Computed values

Migration of the H interstitial in NTi (Fm-3m, no. 225) was studied in r²SCAN+rVV10 on rescaled r²SCAN geometries (remark: not checked against measurements), where its migration energy for three-dimensional diffusion excluding zero-point energy equals 0.44 eV and its 3D diffusion barrier with r2SCAN zero-point correction equals 0.40 eV.
Migration of the O interstitial in Al3Sc (Pm-3m, no. 221) was studied in r²SCAN+rVV10 on rescaled r²SCAN geometries (remark: not checked against measurements), where its migration energy for three-dimensional diffusion excluding zero-point energy equals 0.58 eV and its 3D diffusion barrier with r2SCAN zero-point correction equals 0.54 eV.